| Crystal | Symmetry | System | Method | Result |
|---|---|---|---|---|
| Al<sub>2</sub>YSi<sub>2</sub> | P-3m1 | -1.2% [1-100] uniaxial strain | LAK | electronic density of states near the Fermi level (within about 0.2 eV) 0.306 states/eV per atom |
| SnSi<sub>2</sub>CGe<sub>2</sub> | Imm2 | ε<sub>biax</sub> = +3.6% in the (100) plane | DFT (PBE) | electronic density of states near the Fermi level (within about 0.2 eV) 0.043 states/eV per atom; total energy per atom referenced to zero strain 30.56 meV/atom; average of the two in-plane principal stresses (tension taken as positive) 6.574 GPa |
| antiperovskite GaNi<sub>3</sub>N | - | - | DFT (PBEsol) | electronic density of states near the Fermi level (within about 0.2 eV) 0.383 states/eV per atom |
| Pb<sub>3</sub>Ge<sub>7</sub> | R3m | lattice fixed to that of Sn<sub>3</sub>Ge<sub>7</sub> | rev-vdW-DF2 | electronic density of states near the Fermi level (within about 0.2 eV) 0.147 states/eV per atom |
| ordered Hf<sub>0.4</sub>Ti<sub>0.6</sub>N | I4/mmm | +1.2% [001] uniaxial strain | DFT (PBE) | electronic density of states near the Fermi level (within about 0.2 eV) 0.394 states/eV per atom; total energy per atom referenced to zero strain 2.248 meV/atom; σ<sub>uniaxial</sub> (tensile > 0) 5.375 GPa |
| MoTaO<sub>4</sub> | - | two-dimensional (2D) nanosheet, isotropic in-plane strain of +0.75% | r2SCAN meta-GGA | electronic density of states near the Fermi level (within about 0.2 eV) 0.273 states/eV per atom |
| Cd<sub>3</sub>B<sub>2</sub>Ge<sub>3</sub>C<sub>2</sub> | P-6m2 | - | optB86b-vdW | electronic density of states near the Fermi level (within about 0.2 eV) 0.331 states/eV per atom |
| cubic MoBaO<sub>3</sub> | - | - | DFT (PBEsol) | electronic density of states near the Fermi level (within about 0.2 eV) 0.368 states/eV per atom |